Calculated properties

structural model 2 of the SiO2 film on Si3N4, mean line of the regular Si atoms inside the amorphous SiO2 in a stack by HSE06 ΔSCF (remark: one small model of the interface; the frozen core made Si's shifts 12% too large in test molecules; includes this model's interface dipole) → core-level Si 2p binding-energy shift (relative to the mean line inside the amorphous Si3N4) 1.93 eV
a free-standing (110) film of 5 cation layers cut from zinc blende (F-43m) AlN, indexed on a 4.4 × 4.4 × 4.4 Å cell, bare by r2SCAN+rVV10 (remark: not checked against measurements) → mean cation Bader charge in cation layer 1 (counted from the surface, mean of both faces) 2.35 e, mean cation Bader charge in cation layer 2 (counted from the surface, mean of both faces) 2.41 e, mean cation Bader charge in cation layer 3 (counted from the surface, mean of both faces) 2.40 e
hydroxylated monoclinic ZrO2(-111), with 4.5 bridging OH per nm², reaction O-H* + Ru(tmm)(CO)3 → O-Ru(CO)3(tmm·H)* (Ru(tmm)(CO)3 = tricarbonyl(trimethylenemethane)ruthenium) at a full inhibitor layer of (dimethylamino)trimethylsilane (bound by SiMe3(NMe2) + H* → SiC3H9* + C2H7N; 3.0 per nm²), less one molecule per cell,, 1.33 nm² cell, gas at 10 Pa by transition-state theory on r2SCAN+rVV10 (remark: not checked against measurements; with estimated vibrations) → Arrhenius activation energy of the reaction from the adsorbed state (250 °C) 1.30 eV, log10 of the prefactor of the reaction from the adsorbed state in s⁻¹ (250 °C) 13.1, log10 of the rate constant of the reaction from the adsorbed state in s⁻¹ (250 °C) 0.5, log10 of the reverse rate constant in s⁻¹ (250 °C) 8.3, log10 of the forward rate per site in s⁻¹, ignoring the reverse reaction (250 °C) -5.1
an isolated pair of neutral Ne and Cs atoms, lowest electronic state found, head-on collision, by centre-of-mass energy by scalar-relativistic Hartree-Fock (remark: not checked against measurements) → distance of closest approach (at 1 eV) 2.346 Å, distance of closest approach (at 3 eV) 2.022 Å, distance of closest approach (at 10 eV) 1.656 Å, distance of closest approach (at 30 eV) 1.309 Å, distance of closest approach (at 100 eV) 0.994 Å, distance of closest approach (at 300 eV) 0.759 Å
wurtzite AlN with Cr on 25% of the cation sites, stress-free, one quasi-random Al36Cr12N48 cell, lowest unconstrained path found for polarization reversal in 48 formula units by r2SCAN meta-GGA (remark: not checked against measurements; a structure has almost no gap, so the k-mesh may be too coarse; an electronic state is unsure) → switching barrier 81.4 meV per formula unit
free pair of neutral zirconium and mercury atoms, lowest potential curve found, separated-atom asymptote set to zero by scalar-relativistic CCSD(T) (remark: not checked against measurements) → interaction energy (2.6 Å apart) 0.330 eV, interaction energy (2.8 Å apart) 0.048 eV
zinc-blende GaAs (F-43m), H on As's site, charge -2, H relaxed off the site, like an interstitial beside a vacancy, no free-carrier scattering, 1e20 defects/cm³ by r2SCAN + T-matrix and Boltzmann transport (remark: this method missed its lab check on dopants that give free carriers; the defect's scattering is probably a little low; rough, as an atom is too loosely held to be harmonic) → mean phonon-defect scattering rate (0.5 THz) 3.3 ns⁻¹, mean phonon-defect scattering rate (1 THz) 140 ns⁻¹, mean phonon-defect scattering rate (1.5 THz) 78 ns⁻¹, mean phonon-defect scattering rate (2 THz) 100 ns⁻¹, mean phonon-defect scattering rate (3 THz) 110 ns⁻¹, mean phonon-defect scattering rate (4 THz) 140 ns⁻¹
gas-phase reaction TiMeCl3 → TiCl3 + Me by a collision-limit estimate on r2SCAN-D4//PBE0-D3(BJ) (remark: not checked against measurements) → log10 of an upper bound on the high-pressure rate constant in s⁻¹ (200 °C) -6.9, log10 of an upper bound on the high-pressure rate constant in s⁻¹ (300 °C) -2.7, log10 of an upper bound on the high-pressure rate constant in s⁻¹ (400 °C) 0.3